Calculated properties

Crystal, Symmetry, Case, Theory, Remark, Result
SrRu2O6, P-31m, -, HLE17, -, reflectance at 589 nm 11.05 %; refractive index at 589 nm 1.794; extinction coefficient at 589 nm 0.510; refractive index at 193 nm 2.716; extinction coefficient at 193 nm 1.683
BaSrPd2P2, P-3m1, "S substituting for P, 1 in 8", MS2, doubtful, density of states within about 0.4 eV of the Fermi level 0.417 states/eV per atom